Simulation summary

When BaMnP2S8 (P-3) is calculated with DFT (r2SCAN), the mean electron mass is 2.20 electron masses. We ran DFT (r2SCAN) on Rb3InH6 (#36) and found that its mean electron mass is 0.73 electron masses. We ran DFT (r2SCAN) on RbSm3F10 (#225) and found that its mean electron mass is 1.20 electron masses. We ran DFT (r2SCAN) on Na2Si3P3 (C2/m) and found that its mean electron mass is 0.98 electron masses. When Na3Pr2TmSe6 (C2/m) is calculated with r2SCAN+rVV10, the mean electron mass is 0.51 electron masses. We ran DFT (r2SCAN) on Ac3Ga2RhO9 (#164) and found that its mean electron mass is 0.67 electron masses. When Na2LiY3Se6 (#12) is calculated with r2SCAN+rVV10, the mean electron mass is 0.50 electron masses. When ErAlTeO6 (#163) is calculated with DFT (r2SCAN), the mean electron mass is 0.57 electron masses.